Simulation summary

At the transition-state theory on rev-vdW-DF2//r2SCAN+rVV10 level, the etch step (*O)SiF3 + HF(g) + NH3(g) → *OH + NH3(g) + SiF4(g) (HF breaking the last Si-O back bond, with NH3 as the proton's relay; once the site has reacted with 1 HF) on α-quartz SiO2(0001) at a coverage of 9.7 F nm⁻² (1.44 nm² surface cell) (remark: r2SCAN+rVV10 missed its lab check on barriers; a barrierless path may exist; the products lie above the transition state) shows a log10 of the rate constant of crossing the barrier in s⁻¹ (from an intermediate, 25 °C) of 1.4, a log10 of the rate constant of crossing the barrier in s⁻¹ (from an intermediate, 250 °C) of 6.1 and a log10 of the rate constant of crossing the barrier in s⁻¹ (from an intermediate, 600 °C) of 8.7.